DFT results

With HISS, we obtain for monoclinic AsTe₂ (space group No. 12) (+4.5% shear strain between [001] and [010]) a computed band gap of 0.00 eV.
Calculations on rhombohedral PtAu (space group No. 166) with LDA yield a computed band gap of 0.00 eV. Experiment gives Au0.5Pt0.5 (alloy) a band gap of 0 eV (metallic, no gap).
With optB88-vdW, we obtain for MgZnPb2Br8 (space group C2/m) (-4.5% uniaxial strain along [010]) a computed band gap of 2.33 eV.
With r2SCAN, we obtain for β-Y2Si2O7 (space group C2/m) (+1.5% biaxial strain in the (100) plane) a computed band gap of 5.43 eV.
With PBEsol+DMFT, we obtain for orthorhombic FeAu₃ (space group No. 59) (on the lattice of TaAu3) a computed band gap of 0.00 eV.
With HSE06, we obtain for MgNiZn (space group Imma) a computed band gap of 0.00 eV.
Calculations on trigonal GaAlBP₃ (space group No. 156) (at 16 GPa) with r2SCAN yield a computed band gap of 0.73 eV.
Calculations on monoclinic TiSn₃S₆Se₂ (space group No. 12) with evGW0@r2SCAN yield a computed band gap of 1.22 eV.